Relaxed structures from a DFT study of Ag at the coincidence interface of Mo(110) with N-terminated TiN(111)

They can include metastable forms and reference structures, such as a clean host or a free molecule. Learned potentials proposed many of the starting structures, and made any amorphous part.

A slab (AgMo83N52Ti39), relaxed in r2SCAN with the first 40 atoms held:
175
Lattice="7.2762 2.5725 0 -1.819 12.8626 0 0 0 32.88" pbc="T T F"
Ti 1.447 0.794 12.41
Ti 2.827 3.326 12.444
Ti 5.783 3.336 12.438
Ti 1.125 11.125 12.406
Ti 4.052 11.103 12.439
Ti 2.544 13.684 12.387
Ti 5.472 13.695 12.376
Ti -0.108 3.313 12.483
Ti 4.223 5.902 12.506
Ti -0.28 8.522 12.495
Ti 5.615 8.504 12.55
Ti 1.272 5.947 12.568
Ti 2.655 8.497 12.605
N 1.364 2.379 13.618
N 4.292 2.438 13.577
N 1.12 12.862 13.637
N 5.439 15.36 13.578
N 2.763 4.922 13.72
N 5.657 4.893 13.733
N -0.326 10.363 13.742
N 4.077 12.933 13.737
N -0.099 4.889 13.768
N 4.308 7.502 13.803
N 2.532 10.395 13.789
N 5.403 10.395 13.829
N 1.118 7.726 13.937
Mo 1.327 3.854 15.044
Mo 4.039 3.883 15.068
Mo 5.771 6.43 15.09
Mo 2.882 6.502 15.072
Mo 1.113 11.383 15.127
Mo 5.624 13.909 15.115
Mo 2.06 1.147 15.241
Mo 6.667 3.719 15.226
Mo -0.511 8.806 15.199
Mo 3.935 11.397 15.161
Mo 2.918 13.994 15.183
Mo 0.17 6.25 15.302
Mo 4.79 8.903 15.285
Mo 2.164 9.014 15.379
Ag 3.924 14.437 3.022
Ti 3.937 14.474 5.694
N 4.277 2.508 6.376
N 4.023 12.758 6.394
N 5.428 15.355 6.353
N 1.358 2.482 6.543
N 5.708 5.086 6.545
N -0.307 10.204 6.54
N 1.066 12.768 6.513
N -0.168 5.085 6.589
N 2.779 5.073 6.57
N 1.241 7.647 6.599
N 4.173 7.652 6.594
N 2.631 10.225 6.574
N 5.574 10.226 6.583
Ti -0.126 1.575 7.274
Ti 2.869 1.612 7.279
Ti 1.304 4.191 7.344
Ti 4.258 4.166 7.288
Ti -0.449 11.907 7.279
Ti 2.561 11.963 7.304
Ti 5.471 11.953 7.311
Ti -0.23 6.793 7.393
Ti 2.713 6.777 7.386
Ti 5.645 6.792 7.376
Ti 1.171 9.358 7.377
Ti 4.104 9.365 7.382
N 1.401 0.777 8.783
N 2.834 3.359 8.822
N 4.092 11.076 8.85
N -0.114 3.381 8.883
N 5.758 3.436 8.872
N 1.295 5.932 8.914
N 4.219 5.949 8.904
N -0.234 8.479 8.902
N 2.696 8.498 8.916
N 5.627 8.504 8.915
N 1.161 11.046 8.854
N 2.499 13.618 8.85
N 5.549 13.597 8.867
Ti 4.336 2.442 9.885
Ti 4.026 12.798 9.912
Ti 5.41 15.322 9.897
Ti 1.367 2.455 9.954
Ti 2.769 5.052 10.007
Ti 5.704 5.059 9.971
Ti -0.295 10.188 9.996
Ti 2.644 10.205 10.027
Ti 1.087 12.748 9.965
Ti -0.158 5.07 10.063
Ti 1.253 7.634 10.1
Ti 4.176 7.651 10.09
Ti 5.598 10.208 10.058
N -0.065 1.629 11.197
N 2.876 1.642 11.167
N 4.27 4.203 11.228
N -0.357 11.936 11.182
N 2.593 11.938 11.207
N 5.518 11.936 11.244
N 3.989 14.502 11.155
N 1.332 4.199 11.268
N -0.21 6.779 11.335
N 2.733 6.77 11.338
N 5.67 6.777 11.306
N 1.2 9.356 11.303
N 4.122 9.357 11.33
Mo 2.982 2.508 17.338
Mo 5.729 2.49 17.34
Mo 0.259 2.512 17.376
Mo 2.099 5.074 17.389
Mo 4.808 5.091 17.383
Mo -0.624 12.757 17.373
Mo 2.094 12.764 17.407
Mo 4.815 12.763 17.417
Mo -0.645 5.048 17.468
Mo 1.177 7.624 17.493
Mo 3.91 7.619 17.484
Mo 0.254 10.208 17.452
Mo 2.999 10.23 17.518
Mo 5.719 10.216 17.491
Mo 2.083 1.208 19.627
Mo 1.2 3.773 19.638
Mo 3.923 3.776 19.626
Mo 6.642 3.778 19.619
Mo 2.977 14.071 19.646
Mo 0.275 6.339 19.682
Mo 3.008 6.342 19.664
Mo 5.74 6.338 19.656
Mo -0.659 8.917 19.677
Mo 2.079 8.922 19.693
Mo 4.817 8.913 19.696
Mo -1.58 11.503 19.651
Mo 1.145 11.5 19.661
Mo 3.882 11.503 19.678
Mo 0.261 2.486 21.862
Mo 2.983 2.49 21.877
Mo 5.709 2.484 21.882
Mo 2.093 5.048 21.887
Mo -0.637 5.057 21.89
Mo 4.814 5.057 21.865
Mo 1.181 7.631 21.895
Mo 3.909 7.63 21.897
Mo 0.267 10.22 21.882
Mo 2.995 10.21 21.888
Mo 5.723 10.218 21.902
Mo -0.653 12.789 21.865
Mo 2.085 12.806 21.881
Mo 4.815 12.793 21.886
Mo 2.104 1.188 24.104
Mo 1.193 3.78 24.11
Mo 3.938 3.765 24.126
Mo 6.641 3.792 24.05
Mo 0.27 6.348 24.138
Mo 3.004 6.348 24.139
Mo 5.745 6.348 24.149
Mo -0.66 8.919 24.115
Mo 4.809 8.918 24.143
Mo -1.578 11.525 24.119
Mo 1.159 11.487 24.061
Mo 3.866 11.513 24.133
Mo 2.992 14.07 24.146
Mo 2.066 8.922 24.155
Mo 0.358 2.439 26.23
Mo 3.068 2.578 26.189
Mo 2.114 5.067 26.235
Mo 4.879 5.054 26.211
Mo 2.93 10.219 26.214
Mo 5.696 10.204 26.235
Mo 0.169 10.259 26.234
Mo 4.743 12.689 26.198
Mo -0.632 5.052 26.259
Mo 1.17 7.645 26.257
Mo 3.909 7.634 26.257
Mo 0.599 12.76 26.402
Mo 5.364 15.382 26.404
